DFT results

With GGA-PBE, we obtain for the InGaSe3 (11-20) surface (R3c, No. 161) (13.6 Å thin film) an average distance from each atom to its closest neighbor of 2.458 Å, a slab thickness between the outermost nuclei of 13.76 Å and a closest atom–atom distance of 2.361 Å. Calculations on the Ag3In (11-20) surface (P-6m2, No. 187) (7.7 Å thin film) with GGA-PBE yield an average distance from each atom to its closest neighbor of 2.860 Å, a slab thickness between the outermost nuclei of 6.990 Å and a closest atom–atom distance of 2.790 Å. With GGA-PBEsol, we obtain for the ordered Mg0.5Zn0.5O (110) surface (P4/mmm, No. 123) (8.5 Å thin film) an average distance from each atom to its closest neighbor of 2.110 Å, a slab thickness between the outermost nuclei of 6.486 Å and a closest atom–atom distance of 2.094 Å. With GGA-PBEsol, we obtain for a (100) film of ZrO2 (about 8 Å thick, with S for the outermost O) an average distance from each atom to its closest neighbor of 2.125 Å, a height difference Δz between the highest and lowest atoms of 8.371 Å and a distance from a substituent to the closest unsubstituted atom of the slab of 2.420 Å.